Simulation summary

Task: estimate the r2SCAN+rVV10 result for CePaTe4 [Imm2, orthorhombic].
Answer: dNN(Pa–Te) 3.08 angstrom, Te–Te nearest-neighbor distance 3.08 angstrom and dNN(Ce–Te) 3.17 angstrom

Q: What does r²SCAN give for Pd3Pt2Cu4 [C2/m, monoclinic]?
A: The interband contribution to ε2 at 3 eV is 11 and the interband contribution to ε2 at 5 eV is 5.1.

Q: What does r²SCAN give for SrPdAg2In [Imm2, orthorhombic]?
A: The density of states at the Fermi level is 0.44 per eV per atom.

Q: What does r²SCAN give for Mg3Ir3Zn2B [P-62m]?
A: The unscreened plasma frequency is 3.66 eV, the Fermi velocity vF (rms) is 6.46 ×10⁵ m/s, the resistivity–mean free path product (ρλ) is 24.7 ×10⁻¹⁶ Ω m², the minimum unscreened plasma frequency is 3.43 eV, the maximum plasma energy ħω_p is 4.09 eV and the figure of merit ρλ along the optimal transport axis is 18.0 ×10⁻¹⁶ Ω m².

Task: estimate the r²SCAN result for ThNb3O9 [P2_1/m, monoclinic].
Answer: resistivity × MFP, worst axis 734 ×10⁻¹⁶ Ω m² and spin polarization P of the electric current 100 %

Q: What does r²SCAN give for Ba2Au3Ge5 [Ibam, orthorhombic]?
A: The density of states at the Fermi level is 0.31 per eV per atom.

Task: estimate the r2SCAN+rVV10 result for C3HI2NS [P2_1/c, monoclinic].
Answer: ΔHf 0.3 eV per atom

Task: estimate the r2SCAN+rVV10 result for CuC5NH5Cl3 [P-1].
Answer: average Bader volume of N 12.7 Å³, average Bader volume of H 4.4 Å³, average Bader volume of Cu 11.4 Å³, average Bader volume of C 10.1 Å³ and average Bader volume of Cl 27.9 Å³

Q: What does r²SCAN give for SrCoSn2 [Cmcm, orthorhombic]?
A: The Co-site μ_spin magnitude (incl. SOC) is 1.53 Bohr magnetons.

Q: What does r2SCAN+U+rVV10 give for RbIn2CrBr6 [P2_1/c, monoclinic]?
A: The spontaneous magnetization is 0.11 T.

Task: estimate the r2SCAN + SOC result for K3OsH7 [Fmm2, orthorhombic].
Answer: SOC-induced valence-band spin splitting 0.00 meV and conduction-electron spin splitting 0.00 meV

Task: estimate the r²SCAN result for Rh6PdPt [C2/m, monoclinic].
Answer: resistivity × MFP, worst axis 5.68 ×10⁻¹⁶ Ω m²